DFT results

γ-InSe in R3m, Ni substituting for In (site 2 of 2), 1 in 14; LDA+U (remark: doubtful: the moment doesn't fit the electron count, so bands are partly filled on this k-mesh); net spin moment of the cell 1.25 μB; largest spin moment on one atom 0.868 μB
BaInTaO₅, thin film exposing the (110) face, about 11 Å thick (on the ordered crystal's own axes); DFT-HSE06; electron affinity 2.2 eV
trigonal Hf₃Ta₂Ga₃ in #162, neutral tantalum-on-gallium antisite (Ta_{Ga}), 48-atom cell; DFT-HSE06; density of states within about 0.4 eV of the Fermi level 0.379 states/eV per atom
VMoMnFeAl in R3m; rMS-RPBEl; density of states within about 0.4 eV of the Fermi level 0.564 states/eV per atom
monoclinic ScBi₂Se₄Cl in #12; DFT-PBEsol; density 6.783 g/cm³; mean distance to the nearest neighbour 2.771 Å; lattice constant a 12.69 Å; lattice constant b 3.961 Å; lattice constant c 8.810 Å; β of the conventional cell 115.8 °
triclinic CsPbInBrCl₅ in #1; SevenNet-l3i5 (machine-learned potential); bulk modulus 8 GPa
tetragonal SrRuSb₂ in #129, (100) slab, 10.9 Å film; DFT-r2SCAN; density of states within about 0.2 eV of the Fermi level 0.685 states/eV per atom
BaRhPdSb₂, thin film exposing the (100) face, about 9 Å thick (on the ordered crystal's own axes), with Ir for the outermost Rh; mBEEF; work function 4.0 eV
tetragonal CsKS in #129; DFT-HSE06; calculated smallest direct gap 3.263 eV
cubic HfIr₂Zn in #225, (110) slab, 6.6 Å film; DFT-PBEsol; work function 4.6 eV
AlB2-type ZrB2 in P6/mmm; DFT (LDA); density of states within about 0.4 eV of the Fermi level 0.104 states/eV per atom
ScHfZnIn in P4mm, (110) surface, 8.9 Å film; vdW-DF3-opt1; density of states within about 0.2 eV of the Fermi level 1.010 states/eV per atom